Computed values

DFT-r2SCAN run on Fe2Si3 (iron silicide) (space group P-4c2), +2.25% biaxial strain in the (001) plane finished: theoretical min. direct gap = 0.218 eV